DFT results

Cs₂Pb₂O₃ in R3̄m was studied in a calculation of effective masses (r²SCAN on HSE06's structure, without spin-orbit coupling), where its smallest principal effective mass of holes equals 0.39 m_0, its mh* along the heaviest direction equals 0.42 m_0, its vertical energy spacing from the valence band edge to the next band below equals 1.30 eV, its smallest splitting between the lowest and next conduction bands near the conduction band minimum equals 0.00 eV and its smallest energy separation to the next band among states near the valence band maximum equals 1.20 eV.